Calculated properties

1. cyclo[C(CH2)CHCHCHCH]* → cyclo[C(CH2)CCHCHCH]* + H* on the Sc/Si-terminated ScSi(010) surface (axes c < a < b): optB88-vdW//rev-vdW-DF2 (remark: not checked against measurements) energy change of the surface reaction, each species adsorbed on its own 0.49 eV
2. rutile phase of TiO2, (111) film strained to 50% of the lattice mismatch with RuO2, space group C2/m, ideal rutile axes with a ≤ b: LDA (remark: the same calculation in PBEsol on the r2SCAN+rVV10 structure missed its lab check; its symmetry isn't settled) clamped-ion permittivity ε_∞,a 7.49, ε_∞ along b 7.49, ε^∞_cc 8.81
3. single Ta atom adsorbed on the bcc W(110) surface in each periodic cell, simulation cell covering 114 Å² of surface: r2SCAN (remark: not checked against measurements) fraction of reflected electrons with conserved in-plane wavevector 0.64, fraction of electrons undergoing interband reflection 0.22
4. a-SiO2 surface, OH coverage 4.1 nm⁻², reaction O-H* + O-BCl2* → (O)2BCl* + HCl (later ligand exchange; following O-H* + BCl3 → O-BCl2* + HCl; the grafted B is bonded to one O and one OH of the surface), 1.45 nm² slab cell: r2SCAN+rVV10 (remark: one patch of a glass that a learned potential made) zero-point correction to the activation barrier -0.06 eV, zero-point energy correction to the reaction energy to the separated products -0.14 eV
5. cubic diamond (C), substitutional cadmium, net charge: +1, number of unpaired electrons: 3: r2SCAN + T-matrix (remark: not checked against measurements; leaves out scattering by the defect's spin or reorientation) resonance frequency for phonon scattering 5.1 THz
6. F_O defect in a-In-Ga-O (In/Ga = 3/1), parent site O, CN = 4: Ga 1.95 Å, In 2.14 Å, In 2.26 Å, In 2.45 Å, Fermi level: CBM, references: ½F2, ½O2: DD-PBE0 (remark: a learned potential made the glass; not checked against measurements; one site in one model) defect formation energy, q = +1 -0.81 eV
7. clean monoclinic HfO2(-111) slab, F atom (bonded to Mo; F-Mo 1.84 Å) of intact adsorbed MoF6, adsorbed at a surface density of 0.76 × 10¹⁴ per cm²: r2SCAN ΔSCF on r2SCAN+rVV10 geometries (remark: its lab check passed, but had no case like this; at best metastable, as a reacted form is lower; less sure, as electrons probably drifted into a level that the hole pulls down) F 1s core-electron binding energy (CEBE) from the adsorbate-free substrate's vacuum level on a scale anchored to one measured line 690.32 eV
8. Σ9 (110)/(-7-78)[1-10] asymmetric tilt grain boundary in bcc Mo: r2SCAN r_max of interstitial sites (site centre to nearest nucleus) 2.15 Å
9. gaseous TiS⁺, cation of: titanium monosulfide: ωB97M-V//ωB97X-D3(BJ) ground-state multiplicity 2
10. insertion IrCl(CO)3(g) + SiCl2(g) → Ir(SiCl3)(CO)3(g): r2SCAN-D4//ωB97X-D3(BJ) (remark: the same calculation in ωB97M-V missed its lab check on transition metals' reaction enthalpies) ΔH_r(T = 298 K) -224.3 kJ/mol
11. Ge(100)-(2×1), with one H on each dimer atom, band of the bend of GeH bonded to three Ge (4 modes per cell) at the reacting site before the step Ge-H* + HfCl4 → Ge-HfCl3* + HCl, 1.3 nm² cell: rev-vdW-DF2 intensity-weighted average harmonic wavenumber 520 cm⁻¹
12. self-trapped-hole peroxide state (q = +2) in a-In-Ga-Zn-O with In:Ga:Zn = 1:1:2, on atoms within a few Å of an O site at the top of the valence band, originally bonded to Zn at 1.93 Å, In at 2.13 Å, Zn at 2.15 Å, In at 2.45 Å: HSE06 (relaxed in HSE06) (remark: a learned potential made the glass; not checked against measurements, and a related check on crystals missed; one site in one model; includes a lasting rearrangement of the glass) effective correlation energy U_eff -0.45 eV
13. gas-phase reaction cyclo[CH(CH(CH3)2)CH2CH2CH(CH3)CH2CH2] → cyclo[CH(CH3)CH2CH2CH(CHCH3)CH2CH2] + CH3: CCSD(T)//PBE0-D3(BJ) (remark: not checked against measurements) ΔH_r(T = 298 K) 358.3 kJ/mol
14. gas-phase dissociative electron attachment e⁻ + InH2(SiMe3) → InH(SiMe3) + H⁻: B2GP-PLYP-D3(BJ)//ωB97X-D3(BJ) (remark: not checked against measurements) thermochemical threshold E_th(0 K) 2.35 eV
15. electron ionization of gaseous CuO with loss of a neutral oxygen atom to leave Cu⁺ + 2e⁻: r2SCAN-D4//ωB97X-D3(BJ) (remark: not checked against measurements) thermochemical threshold E_th(0 K) 11.43 eV
16. reaction Ru(Me-amd)* → Ru(CH3NC(CH3)NCH2)* + H* on Ru(0001), Me-amd: N,N'-dimethylacetamidinate: r2SCAN+rVV10//rev-vdW-DF2 (remark: this method puts whole depositions too far uphill) energy change of the surface reaction, each species adsorbed on its own -0.47 eV
17. clean rutile TiO2(110) surface, etch step *OH + *OH → *O + H2O(g) (H2O forming from OH and a neighbouring OH; once the site has reacted with 2 HBr), lateral cell area of 1.15 nm²: rev-vdW-DF2//r2SCAN+rVV10 (remark: not checked against measurements; other bonds change too; sensitive to the slab's thickness; the initial surface may have a lower form) reaction energy to the separated products, at the best site found 1.47 eV
18. clean Si(001) (2×1) with two atomic layers of Ge on top, reaction Si2H6(g) → SiH3* + SiH3* (dissociative adsorption; the two halves go to neighbouring atoms of two dimers in one row) at whichever two nearby dimer atoms give the lowest path (bare Ge and bare Ge), 2.36 nm² slab cell: transition-state theory on HSE06-D3(BJ)//r2SCAN+rVV10 (remark: r2SCAN+rVV10 missed its lab check on barriers) log₁₀ of the rate of crossing the barrier from the gas, per free site, in s⁻¹, at p = 1 Torr and T = 400 °C -0.7, log₁₀ of the rate of crossing the barrier from the gas, per free site, in s⁻¹, at p = 1 Torr and T = 600 °C -0.1, log₁₀ of the rate of crossing the barrier from the gas, per free site, in s⁻¹, at p = 1 Torr and T = 800 °C 0.2, log₁₀ of the rate of crossing the barrier from the gas, per free site, in s⁻¹, at p = 1 Torr and T = 1000 °C 0.5, log₁₀ of the first-order rate constant for reaction from the adsorbed state, in s⁻¹, at 400 °C 4.7, log₁₀ of the first-order rate constant for reaction from the adsorbed state, in s⁻¹, at 600 °C 6.3
19. bare Ir(111), reaction BuSH → SBu* + H* (by S-H scission; BuSH = butanethiol), 1.02 nm² cell: rev-vdW-DF2//r2SCAN+rVV10 (remark: not checked against measurements) energy of the adsorbed products relative to the separated reactants -2.38 eV
20. gaseous pyridazine: ωB97X-D3(BJ) d(C-H) 1.084 Å, shortest C–C bond length 1.375 Å, longest C–C bond 1.393 Å, d(C-N) 1.327 Å, N–N interatomic distance 1.323 Å
21. diamond cubic Si (space group Fd-3m), Al on Si's site next to Au on Si's site, net spin 2 μB at charge 0 and 1 μB at charge -1: DD-r2SCAN (remark: the spin is unsure) ΔQ (0/-1) 2.22 amu^½ Å, maximum displacement of any atom between the q = 0 and q = -1 geometries 0.12 Å
22. amorphous 4:2:3 indium-gallium-zinc oxide, O atom (bonded to 3 In and 1 Ga; 3.94 Å from the defect) at interstitial H (charge -1; as a hydroxyl; nearest metals Ga at 2.4 Å, Zn at 2.6 Å, Zn at 2.8 Å, In at 2.9 Å and Ga at 3.0 Å): HSE06 on r2SCAN geometries (remark: such values missed their lab check; a learned potential made the glass; metals trap two of the electrons, and in HSE06 such forms are almost never as stable as charge +1) ¹⁷O quadrupole coupling constant (C_Q) 1.94 MHz
23. Si3Ge (P-4m2) with B on 1.56% of the Ge sites (1.9×10²⁰ cm⁻³), ordered alloy, periodic array of neutral dopants, at the undoped r2SCAN lattice, no spin-orbit coupling: r2SCAN (remark: not checked against measurements) Fermi-surface band velocity as a fraction of the undoped band's, corrected for folding by the dopant superlattice 0.99, spectral weight retained by the unfolded band at E_F 98 %, boron admixture in the band at the Fermi energy 0.8 %, contribution of the replaced host atom to the band at the Fermi surface before doping 0.6 %
24. amorphous oxide of Ga and Zn in the atomic ratio 1:1, O atom (bonded to 2 Ga and 2 Zn at 1.92 to 2.04 Å), quenched sample no. 2, free of defects: HSE06 on r2SCAN geometries (remark: such values missed their lab check; a learned potential made the glass) ¹⁷O quadrupole coupling constant (C_Q) 2.95 MHz
25. the reaction CCN* → CN* + C* on Al-terminated γ-TiAl(110): optB88-vdW//rev-vdW-DF2 (remark: not checked against measurements) energy change of the surface reaction, each species adsorbed on its own 0.08 eV
26. Rh2Si(1 1 0) surface (space group Pnma, no. 62), outer planes as cut: Si/Rh/Rh/Rh at depths of 0.0/0.2/0.6/0.8 Å, axes: 5.5 × 3.9 × 7.4 Å: optB88-vdW//rev-vdW-DF2 (remark: not checked against measurements) workfunction 4.98 eV
27. Nb_2 on single-layer WSe2, lowest-energy structure found, unreacted with the surface: r2SCAN+rVV10 (remark: this method missed its lab check) E_b/n relative to isolated adatoms (positive = attractive) 0.99 eV, ΔE for detaching one adatom to infinite separation on the surface 1.98 eV, energy per atom relative to the bulk metal 4.08 eV, per-atom atomisation energy of the adsorbed cluster into gas-phase atoms, leaving the clean slab 2.67 eV
28. cassiterite (SnO2), yttrium atom occupying a tin lattice site: HSE06 (remark: a lower state may be missing; a further charge may be stable; not checked against measurements) lowest stable charge state -1 e
29. reaction Al(MeCp)I2* → Al(MeCp)I* + I* on Al/Sc-terminated Al3Sc(111): harmonic transition-state theory on RPBE//rev-vdW-DF2 (remark: an adsorbate has partly split) log10 of the reverse rate constant in s⁻¹ at 300 °C, per site at unit coverages 7.9
30. underdense amorphous InGaZnO4 of density 4.75 g/cm³, O atom (bonded to 2 In and 1 Ga; 3.31 Å from the defect) at interstitial H (charge -1; as a hydroxyl; nearest metals In at 2.6 Å, Zn at 2.7 Å, In at 2.7 Å, Ga at 3.0 Å and Ga at 3.1 Å): HSE06 on r2SCAN geometries (remark: such values missed their lab check; a learned potential made the glass; metals trap two of the electrons, and in HSE06 such forms are almost never as stable as charge +1) ¹⁷O quadrupole coupling constant (C_Q) 5.62 MHz
31. gas-phase dissociation isoprene⁺ → CH2CHCCH2⁺ + CH3, parent molecule: 2-methyl-1,3-butadiene: ωB97M-V//ωB97X-D3(BJ) (remark: not checked against measurements) energy of dissociation at 0 K 2.68 eV
32. pair of neutral Cl and Ru atoms in vacuum, lowest-energy state found, ratio of the interatomic potential to the unscreened nuclear repulsion: scalar-relativistic r2SCAN (remark: not checked against measurements) ratio of the interatomic potential to the unscreened nuclear Coulomb repulsion at 1.2 Å 0.00447, ratio of the interatomic potential to the unscreened nuclear Coulomb repulsion at 1.3 Å 0.00298, ratio of the interatomic potential to the unscreened nuclear Coulomb repulsion at 1.4 Å 0.00191, ratio of the interatomic potential to the unscreened nuclear Coulomb repulsion at 1.5 Å 0.00108, ratio of the interatomic potential to the unscreened nuclear Coulomb repulsion at 1.6 Å 0.000480, ratio of the interatomic potential to the unscreened nuclear Coulomb repulsion at 1.8 Å -0.000260